Crystal & Space group & Theory & Minimum splitting between the top two valence bands near the VBM [eV] & m$_h$* along the lightest direction [m_0] & Hole effective mass in the heaviest direction [m_0] & abs(E$_v$↑ − E$_v$↓) [eV] & Vertical energy spacing from the valence band edge to the next band below [eV] \\
\hline
tetragonal LiSrYH$_4$F$_2$ & I4mm & DFT (r2SCAN) & 1.44 & 1.25 & 1.66 & 0.00 & 1.60 \\